r2SCAN+rVV10 with HSE06 band edges gives tellurium(10-10)/zinc germanium arsenide (100) a valence band lineup (Te measured from ZnGeAs2) of -0.0664 eV and a conduction band lineup (Te measured from ZnGeAs2) of -0.676 eV.